vdW-DF2 gives Zn3GeO4 [R3m, no. 160] (+0.5% biaxial strain in the (0001) plane) an energy difference ΔE with respect to the unstrained lattice of 0.471 meV/atom and an average in-plane stress (σxx + σyy)/2 (tensile > 0) of 1.117 GPa.